Simulation summary

Ba3FeNb2O9 (P-3m1) was studied in SevenNet-l3i5 (machine-learned potential), where its average volume per atom equals 14 Å^3/atom.